Calculated properties

When the reaction ScCp3(g) + SiH3N(CH3)2(g) → ScSi(s) + 3 CpH(g) + CH3NCH2(g) + 1/2 H2(g) is calculated with r²SCAN+rVV10//rev-vdW-DF2 (remark: this method missed its lab check, putting depositions too far uphill), the reaction energy without zero-point or thermal corrections is 3.31 eV, the free energy of reaction, ΔGr, at 200 °C and a partial pressure of 1 bar for each gas is 1.39 eV, the free energy of reaction, ΔGr, at 300 °C and a partial pressure of 1 bar for each gas is 1.01 eV and the free energy of reaction, ΔGr, at 400 °C and a partial pressure of 1 bar for each gas is 0.64 eV.

When the (000-1) face of 4H-SiC with one H on each top C atom, after adsorbing 8.1 H atoms per nm² (0.98 nm^2 surface supercell) is calculated with r²SCAN+rVV10 (remark: a rebuilt layer, which a real surface needn't reach; on the hexagonally stacked one of this polytype's two terraces), the Bader charge state (average net charge) of newly added H attached to 1 C is -0.01 e and the mean length of the H-C bonds formed by added H with C coordination number 1 is 1.084 Å.

We ran r²SCAN-D4/SMD//B3LYP-D4 on the aqueous cleavage of the In-N bond of In(OH)F(H2O)-NHIn(OH)2(H2O) (a cluster model of InN) by water (3 further explicit waters, in pure water, hydrolysis) (remark: this method missed its lab check; the change with temperature is unreliable; the metal has fewer neighbors than in many solids, so may react far more easily than its film; the metal may hold too few waters; ωB97M-V's barriers on metals are below measured ones; forms with a further bridge, which can be much lower, were left out) and found that its log10 k (Eyring, per bond, k in s⁻¹, 80 °C, pure water) is 4.0 and its log10 k (Eyring, per bond, k in s⁻¹, 160 °C, pure water) is 5.5.

We ran r²SCAN+rVV10 on the ligand transfer F* + Ga(NMe2)3 → NMe2* + GaF(NMe2)2, which hands NMe2 to a top Al atom (originally bonded to 2 O and 2 F) on (0001) surface of fluorinated α-Al2O3, 10.2 F atoms/nm² (1.37 nm^2 surface supercell) (remark: not checked against measurements; the starting site has a lower form) and found that its adsorption energy E_ads prior to reaction, with negative values for exothermic adsorption is -2.39 eV, its reaction energy ΔE = E(separated products) − E(separated reactants) is 0.08 eV, its final-state energy before desorption, relative to the separated reactants is -1.87 eV and its energy of the desorbed gaseous product relative to its adsorbed state is 1.95 eV.